orthorhombic B₄EuW (#65) / r2SCAN meta-GGA / formation enthalpy: -0.42 eV per atom
orthorhombic CaCl₃LaO (#65) / r2SCAN+rVV10 / formation enthalpy: -3.00 eV per atom
rhombohedral CaFeMg₂Ni₈ (#166) / r2SCAN meta-GGA / formation enthalpy: -0.11 eV per atom
triclinic Ca₃O₈Ta₂ (#1) / r2SCAN meta-GGA / formation enthalpy: -3.31 eV per atom
orthorhombic C₂Cl₄N₃P (#63) / r2SCAN+D4 / formation enthalpy: -0.28 eV per atom
Ca4TiSn3O12 (P-1) / HSE06 hybrid DFT / formation enthalpy: -2.53 eV per atom
monoclinic Mg₃O₇Ti₂ (#12) / HSEsol / formation enthalpy: -3.04 eV per atom
orthorhombic Mn₂P₃ (#54), non-spin-polarized / r2SCAN meta-GGA / formation enthalpy: -0.24 eV per atom
rhombohedral CdSnTe₄Zn₂ (#160) / r2SCAN+rVV10 / formation enthalpy: -0.44 eV per atom
Ba3Ge7S17 (P1) / HSEsol / formation enthalpy: -0.84 eV per atom
tetragonal ReSi₃Ta₂Zr₃ (#129) / DFT (PBE) / formation enthalpy: -0.67 eV per atom
trigonal lithium hexahydroxostannate (#147) / r2SCAN+rVV10 / formation enthalpy: -1.50 eV per atom
monoclinic calcium selenite (#14) / r2SCAN meta-GGA / formation enthalpy: -2.04 eV per atom
tetragonal CrNa₃O₄ (#121) / r2SCAN+rVV10 / formation enthalpy: -1.99 eV per atom
monoclinic Cl₄NiO₄ (#12) / r2SCAN+U / formation enthalpy: -0.25 eV per atom
tetragonal BeLi₃MnN₄ (#82) / DFT (PBE) / formation enthalpy: -0.44 eV per atom